Sc2FeCo3, (10-10) film, about 8 Å thick (on the ordered crystal's own axes) by HSE (remark: doubtful) → work function φ 3.3 eV
V3Al (P4/mmm), (110) surface, 6.5 Å film by GGA-PBEsol → work function φ 4.8 eV
VW, (001) film, about 9 Å thick ({110} on the underlying cubic axes), with Hf for the outermost V by LDA → work function φ 4.9 eV
Al5BN3As3 (No. 156), Te_As defect (site 3 of 3), 1 in 12 by LDA → density of states within about 0.4 eV of the Fermi energy 0.137 states/eV per atom
(001) RbO4I surface (No. 88), 12.9 Å film by TM → E_vac − E_CBM 4.5 eV
CuTa (No. 129) by HSE03 → density of states within about 0.2 eV of the Fermi energy 0.648 states/eV per atom, Fermi velocity averaged over the Fermi surface 5.299 10⁵ m/s
LaY2Ga6 (P-31m), Ge substituting for Ga, 1 in 18 by PET-MAD-S 1.6 (machine-learned potential) → substitution energy 0.0 eV
stannite Cu2ZnSiTe4 (I-42m), Mo substituting for Si, 1 in 5 by HSE → theoretical largest E_g near the Fermi energy 1.243 eV, theoretical energy separation between the highest filled and lowest empty states 1.243 eV, total spin moment m_s of the cell 2 μB, highest spin magnetic moment among all atomic sites 1.848 μB [experiment: undoped Cu2ZnSiTe4 (stannite, I-42m): band gap = 1.47 eV (300 K, direct)]
Co2Fe6N, (101)-oriented film, about 8 Å thick (on the ordered crystal's own axes), with Cu for the outermost Co by HSE → net magnetization 2.2 μB per atom
CdCoOS, (100) film, about 11 Å thick (on the ordered crystal's own axes), with Ca for the outermost Cd by GGA-PBEsol (remark: doubtful: the cells may differ in a second way, such as a distortion that only some of them made, so their differences needn't come from the stated change) → density of states within about 0.2 eV of the Fermi energy 0.445 states/eV per atom, spin polarisation of the electronic states near the Fermi level -84.26 %, highest spin magnetic moment among all atomic sites 2.198 μB
AlGa4InSb6 (No. 3) by HSE → theoretical largest E_g near the Fermi energy 0.815 eV, theoretical energy separation between the highest filled and lowest empty states 0.815 eV
CuCoRuTi3 (No. 99) by vdW-DF3-opt1 → density of states within about 0.4 eV of the Fermi energy 0.934 states/eV per atom